Computed values

1. awaruite (Ni3Fe): LDA density of states within about 0.2 eV of the Fermi level 0.788 states/eV per atom, mean Fermi velocity 3.059 10⁵ m/s, spin polarisation near the Fermi level -59.76 %, largest spin moment on one atom 2.783 μB; vs lab value: ordered moment 2.99 μB (Cu3Au type, for Fe, ordered state)
2. PtPdSi2 in Pmn21, -2% uniaxial strain along [100]: PBEsol density of states within about 0.2 eV of the Fermi level 0.235 states/eV per atom, energy relative to the unstrained cell 2.371 meV/atom, uniaxial stress, positive in tension -2.635 GPa
3. AuZn in P63/mmc: PBEsol (remark: doubtful) density of states within about 0.2 eV of the Fermi level 0.272 states/eV per atom, mean Fermi velocity 10.35 10⁵ m/s
4. TaNb2CN2 in Imm2, No. 44, biaxially strained by -1.5% in the (001) plane: PBEsol density of states within about 0.2 eV of the Fermi level 0.335 states/eV per atom, energy relative to the unstrained cell 9.295 meV/atom, mean in-plane stress, positive in tension -9.210 GPa
5. Zr3NbC4 in R-3m, No. 166, biaxially strained by -1% in the (0001) plane: PBEsol density of states within about 0.2 eV of the Fermi level 0.267 states/eV per atom, energy relative to the unstrained cell 4.314 meV/atom, mean in-plane stress, positive in tension -5.514 GPa
6. Y2NiAlO6 in P4/mmm, No. 123, P = 4.5 GPa: PBE density of states within about 0.2 eV of the Fermi level 0.096 states/eV per atom, spin polarisation near the Fermi level 2.07 %
7. ordered BiTe0.25Se0.75 in R-3m, No. 166, biaxially strained by +2% in the (0001) plane: LDA density of states within about 0.2 eV of the Fermi level 0.530 states/eV per atom, energy relative to the unstrained cell 6.150 meV/atom, mean in-plane stress, positive in tension 1.780 GPa
8. SrGaSO2 in P4/mmm, No. 123: LDA density of states within about 0.2 eV of the Fermi level 0.946 states/eV per atom
9. ZrTaWN3 in P3m1, No. 156, P = 10 GPa: LAK density of states within about 0.2 eV of the Fermi level 0.409 states/eV per atom
10. TiPdSi2 in Pmc21, No. 26, -3.6% strain along the [001] axis, no transverse cell relaxation: PBE density of states within about 0.2 eV of the Fermi level 0.407 states/eV per atom, energy relative to the unstrained cell 9.951 meV/atom, uniaxial stress, positive in tension -6.207 GPa
11. CoP in Pnma: PBE density of states within about 0.2 eV of the Fermi level 0.511 states/eV per atom
12. ordered Ga0.5In0.5P0.25Sb0.75 in R3m, No. 160: PBEsol density of states within about 0.2 eV of the Fermi level 0.091 states/eV per atom
13. MnFeCo2 in P4mm, +1% uniaxial strain along [100], other dimensions held: r2SCAN density of states within about 0.2 eV of the Fermi level 0.712 states/eV per atom, mean Fermi velocity 3.389 10⁵ m/s, spin polarisation near the Fermi level -37.03 %, largest spin moment on one atom 3.024 μB
14. ThTc2Si2 in I4/mmm, No. 139, biaxially strained by +0.8% in the (001) plane: optB86b-vdW density of states within about 0.2 eV of the Fermi level 0.972 states/eV per atom, mean in-plane stress, positive in tension 0.727 GPa
15. HfCrSb2 in P-3m1: r2SCAN (remark: not the ground state) density of states within about 0.2 eV of the Fermi level 0.571 states/eV per atom, mean Fermi velocity 4.107 10⁵ m/s, spin polarisation near the Fermi level 35.54 %, largest spin moment on one atom 2.975 μB
16. Hg2AsCl in P3m1, No. 156: PW91 density of states within about 0.2 eV of the Fermi level 0.280 states/eV per atom, mean Fermi velocity 6.698 10⁵ m/s